First-principles data

Formula  Symmetry  Case  Functional  Calculated height of the onset of absorption above the band gap with spin-orbit coupling [eV]  Refractive index at 589 nm with spin-orbit coupling  Birefringence at 589 nm with spin-orbit coupling
HfW<sub>3</sub>Cl<sub>10</sub>  C2/m  gap: G0W0, wavelength: 589, thickness: 500  an independent-particle absorption spectrum with spin-orbit coupling (r2SCAN, with G0W0's shift)  0.02  2.08  0.014
K3NaCu4Se4  P-3m1  gap: HSE06, wavelength: 589, thickness: 500  an independent-particle absorption spectrum with spin-orbit coupling (r2SCAN, with HSE06's shift)  0.00  2.57  0.611